Computed values

Q: What does r²SCAN+rVV10 give for Mg10C9N18BrCl in P3m1, no. 156?
A: The exfoliation energy normalised by in-plane area is 16.2 meV/Å².

Q: What does r²SCAN+rVV10 give for CdCu2GeTeS3(11-2) surface in Cm, no. 8 (remark: a learned potential puts a cut that couldn't be used 0.12 J/m² lower)?
A: The semilocal electron affinity χ = E_vac − EC is 4.53 eV and the ionization potential (semilocal DFT) is 5.05 eV.

Q: What does derived from HSE06, and from the study of a defect (r²SCAN, against HSE06's band edges) give for interstitial H in CaTi3O7 in P21/m?
A: The E_form(H⁺) at the H donor level is 1.75 eV.

Q: What does DFT (r2SCAN) give for Pt7Ta(0001) surface in P-6m2, no. 187?
A: The specific surface energy is 1.64 J m-2.

Q: What does r²SCAN+D4 give for Sb4Te(0001) surface in R-3m, no. 166?
A: The work function Φ is 5.13 eV.

Q: What does revTPSS give for Ru3TiGe2 in P-3m1, no. 164?
A: The magnetic moment per atom is 0.00 Bohr magnetons per atom.

Q: What does r²SCAN+rVV10 give for Al5LiAs4Te2 in Pmc2_1, no. 26?
A: The volume per atom is 24.7 Å3/atom.

Q: What does r²SCAN+rVV10 give for BiSnIn2(114) surface in P4mm, no. 99?
A: The specific surface energy is 0.45 J m-2.